DFT results

r2SCAN gives AgRh₂Ru [No. 123] a mean density of states in a window of roughly ±0.2 eV centred on EF of 0.873 states/eV per atom, an average vF of 4.799 10⁵ m/s, an unscreened plasma energy averaged over polarisation directions of 6.791 eV, an ab-plane unscreened plasma frequency of 7.301 eV, an ωp ∥ c of 5.633 eV and a direction-averaged ρλ of 6.273 10⁻¹⁶ Ω m². EV93 predicts that CuIrMg₂N₂ [No. 47] has a mean density of states in a window of roughly ±0.2 eV centred on EF of 0.279 states/eV per atom. LDA gives NbTaHf [No. 107] a formation energy per atom of 0.04 eV atom⁻¹. PBEsol gives AlNiCaSi₂ [No. 119] an elastic tensor component C33 of 225.2 GPa, an elastic tensor component C44 of 72.21 GPa, an isotropic Poisson ratio (VRH) of 0.237, an isotropic aggregate VP of 7.094 km s⁻¹, a shear sound speed (polycrystalline) of 4.165 km s⁻¹ and a θD from elastic constants of 544.1 K. HSE06+D3(BJ) predicts that copper metasilicate [No. 51] (uniaxial [010] strain of -1.5%) (remark: not the ground state) has a net magnetization of 0.20 Bohr magnetons per atom. PET-MAD-S 1.6+D3(BJ) (machine-learned potential) predicts that CdNaRbTe₂ [No. 119] has a formation energy per atom of -1.00 eV atom⁻¹. r2SCAN predicts that zinc-blende MgSe [F-43m] (-2.4% biaxial strain in the (111) plane) has a cell parameter a of 5.881 angstrom, a calculated density of 3.376 g/cm3, a mean NN distance of 2.542 angstrom, a shortest bond length from Mg to its first coordination sphere of 2.542 angstrom, a distance from magnesium to the furthest atom in its first coordination sphere of 2.563 angstrom and an out-of-plane strain normal to (111) of 1.845 %. As measured, unstrained MgSe (rock salt, Fm-3m) has a density of 4.2 g/cm³. LDA gives AlGa₂Ir₃ [No. 123] (+1.5% biaxial strain parallel to (001)) a calculated band gap of 0.00 eV. LDA predicts that Al₄AgTi₅ [No. 123] has a mean density of states in a window of roughly ±0.2 eV centred on EF of 0.890 states/eV per atom. PBEsol predicts that Zn₂Sn₄S₃Se₃ [No. 156] (at the lattice parameters of Hg₄Zn₂S₃Se₃) has a frequency of the lowest Γ-point optical mode (negative values denote imaginary frequencies) of -57.60 1/cm. PBEsol gives AlScN₂ [No. 12] a calculated smallest direct gap of 1.651 eV. rVV10 predicts that SiSeH₂ [No. 8] (remark: doubtful) has a cell length c of 7.604 angstrom. PBEsol gives Co₂LaSiAs [No. 107] a formation energy per atom of -0.80 eV atom⁻¹. LDA gives Au₃MgB [No. 221] (remark: without LO-TO splitting) a highest phonon wavenumber at q = 0 (without LO–TO splitting) of 496 1/cm. HSE06 gives HfYP₂ [No. 166] a volume per atom of 19.9 Å^3/atom. LDA predicts that Cu₂BaTe₂ [No. 164] has a directionally averaged hole effective mass (harmonic mean) of 0.199 mₑ. MACE-MPA-0 (machine-learned potential) predicts that SrPdAuSi2 [I-4m2] (-1.2% uniaxial strain along [110]) has a frequency of the lowest Γ-point optical mode (negative values denote imaginary frequencies) of 59.81 1/cm. MGGAC predicts that Sc2AlN3 [P-3m1] has a calculated band gap of 1.04 eV. r2SCAN predicts that TlLiCl₂ [No. 63] (+1.5% biaxial strain parallel to (010)) has a distance from thallium to the furthest atom in its first coordination sphere of 3.271 angstrom and an out-of-plane strain normal to (010) of -1.606 %. MACE-MPA-0 (machine-learned potential) gives Zn₅MgS₂Se₄ [No. 8] a frequency of the lowest Γ-point optical mode (negative values denote imaginary frequencies) of 48.95 1/cm. MS0 gives Pd₂Ca₃ [No. 71] a mean density of states in a window of roughly ±0.2 eV centred on EF of 0.457 states/eV per atom. HSE06 predicts that TlPd5As [P4/mmm] has a frequency of the lowest Γ-point optical mode (negative values denote imaginary frequencies) of 77.73 1/cm. PBEsol+DMFT predicts that γ′-Ni3Al [Pm-3m] (+1.6% biaxial strain in the (001) plane, other dimensions held) has a maximum dynamically screened moment of a d shell in the paramagnetic state of 0.162 μB, a highest instantaneous on-site magnetic moment of the d electrons of 1.007 μB and a mass enhancement m*/m of 1.711. r2SCAN gives NiPt [No. 166] a net magnetization of 0.56 Bohr magnetons per atom. Experimentally, NiPt (disordered, Fm-3m) has a saturation moment per atom of 0.25 μB (disordered, vibrating sample magnetometer).